DFT results

HSE06+D3 run on C4H5Br3O3 [P-1, no. 2], at 6 GPa finished: calculated direct band gap = 4.590 eV
GGA-PBEsol run on CdHg2ZnTe4 [I-4, no. 82], -0.8% biaxial strain in the (001) plane finished: strain energy per atom = 0.652 meV per atom, mean biaxial stress (tension positive) = -0.366 GPa
rVV10 run on C6H4ClAs3 [P-1, no. 2] (remark: doubtful) finished: harmonic average of the effective mass of holes over crystal directions = 0.658 m0
r²SCAN run on CaPd4O8 [R-3m, no. 166] finished: DOS within ~0.4 eV of E_F = 0.751 states/eV per atom